Crystal, Space group, System, Functional, Remark, "Distance from the Se atom to its nearest neighbour, Hf (charge -2) [Å]", Displacement of the Se atom from the lattice site (charge -2) [Å], "Distance from the Se atom to its nearest neighbour, Hf (charge -3) [Å]", Displacement of the Se atom from the lattice site (charge -3) [Å], "Distance from the Se atom to its nearest neighbour, Hf (charge -4) [Å]", Displacement of the Se atom from the lattice site (charge -4) [Å]
hafnium oxide, Pca21, "selenium incorporated on the oxygen sublattice (Se(O)), lattice site of multiplicity 4 and Wyckoff letter a, bonded to 3 Hf and 1 O, bond lengths averaging 2.21 Å", HSE06 hybrid DFT, this charge state isn't settled, 2.43, 0.42, 2.49, 0.46, 2.48, 0.44